DFT results

| compound | space group | case | method | remark | result |
|---|---|---|---|---|---|
| GeSi5N8 | Pm, no. 6 | neutral N monovacancy (V_N) (site 6 of 8), 28-atom cell | AM05 | doubtful | total magnetic moment per cell 0.001 μ_B; largest local spin magnetic moment μ_spin 0.000 μ_B |
| 4H-GeC | P6_3mc, no. 186 | neutral C monovacancy (V_C) (site 1 of 2), under -2% of biaxial strain in the (0001) plane, 32-atom cell | LDA | doubtful | total magnetic moment per cell 0.000 μ_B |
| rhombohedral BiAlO3 | - | Ti-on-Al substitution (Ti_Al), 1 in 8 | PBE | doubtful: the moment doesn't fit the electron count, so bands are partly filled on this k-mesh | total magnetic moment per cell 0.778 μ_B; largest local spin magnetic moment μ_spin 0.568 μ_B |
| GeC7 | P-43m | neutral H interstitial, 64-atom cell | r²SCAN | - | total magnetic moment per cell 1 μ_B; largest local spin magnetic moment μ_spin 0.276 μ_B |
| Mg2H2O3 | P-3m1, no. 164 | F-on-O substitution (F_O) (6-fold site), 1 in 12 | rev-vdW-DF2 | doubtful | total magnetic moment per cell 0.125 μ_B; largest local spin magnetic moment μ_spin 0.002 μ_B |
| Bi2O2Se | I4/mmm | Ge substituting for Bi, 1 in 10 | PBE | doubtful: the moment doesn't fit the electron count, so bands are partly filled on this k-mesh | total magnetic moment per cell 0.880 μ_B; largest local spin magnetic moment μ_spin 0.198 μ_B |
| KBa3Ru2O9 | P6_3/mmc, no. 194 | neutral interstitial O (O_i), 30-atom cell | r²SCAN | - | total magnetic moment per cell 8 μ_B; largest local spin magnetic moment μ_spin 1.319 μ_B |
| MgZnSi2O6 | R3, no. 146 | Sb-on-Si substitution (Sb_Si) (site 1 of 2), 1 in 8 | r²SCAN | - | total magnetic moment per cell 1 μ_B; largest local spin magnetic moment μ_spin 0.147 μ_B |
| BeCdSi2P4 | I-4, no. 82 | neutral Cd monovacancy (V_Cd), 32-atom cell | WC | doubtful | total magnetic moment per cell 0.183 μ_B; largest local spin magnetic moment μ_spin 0.017 μ_B |
| Li2NbBiO6 | R3, no. 146 | neutral Li monovacancy (V_Li) (3-fold site), 40-atom cell | r²SCAN | - | total magnetic moment per cell 1 μ_B; largest local spin magnetic moment μ_spin 0.188 μ_B |
| Ge3N4 | P31c | In substituting for Ge (site 2 of 2), 1 in 12 | PBE+D3(BJ) | doubtful | total magnetic moment per cell 0.000 μ_B; largest local spin magnetic moment μ_spin 0.001 μ_B |
| Cd5S3Se2 | R3m, no. 160 | In-on-Cd substitution (In_Cd) (site 1 of 5), 6.67% In | PBEsol | doubtful: the moment doesn't fit the electron count, so bands are partly filled on this k-mesh | total magnetic moment per cell 0.556 μ_B; largest local spin magnetic moment μ_spin 0.086 μ_B |
| Hf3ZrO8 | P-42m, no. 111 | neutral Hf monovacancy (V_Hf) (site 2 of 2), 24-atom cell | PBE | - | total magnetic moment per cell 4 μ_B; largest local spin magnetic moment μ_spin 0.560 μ_B |
| Ga2Al3P5 | Cm | neutral P vacancy (site 4 of 5), 30-atom cell | LDA | doubtful: the moment doesn't fit the electron count, so bands are partly filled on this k-mesh | total magnetic moment per cell 0.773 μ_B; largest local spin magnetic moment μ_spin 0.107 μ_B |
| BaTiO3 | Pmm2, no. 25 | Nb-on-Ti substitution (Nb_Ti), under -1% of biaxial strain in the (100) plane, 25% Nb | LDA | doubtful | total magnetic moment per cell 0.000 μ_B; largest local spin magnetic moment μ_spin 0.000 μ_B |
| Te6O11Br2 | Cmcm, no. 63 | Al-on-Te substitution (Al_Te) (3-fold site), 1 in 12 | PBE+D3(BJ) | doubtful: the moment doesn't fit the electron count, so bands are partly filled on this k-mesh | total magnetic moment per cell 0.557 μ_B; largest local spin magnetic moment μ_spin 0.061 μ_B |